DFT results

near-interface oxygen vacancy in a-ZrO2/a-Al2O3, 5.2 Å into the amorphous Al2O3 from interface 2, at a site bonded to 3 Al by DFT (r2SCAN) (remark: one site in one model; a lower structure may be missing; the same calculation in HSE06 missed its lab check) -> (+2/0) charge transition level above the a-ZrO2 VBM 3.06 eV
near-interface oxygen vacancy in a-ZrO2/a-SiO2, 0.3 Å into the amorphous ZrO2 from interface 1, at a site bonded to 1 Si + 1 Zr by HISS (remark: one site in one model; a metastable level in HSE06; a lower structure may be missing; the same calculation in HSE06 missed its lab check) -> (+2/+1) charge transition level above the a-ZrO2 VBM 4.64 eV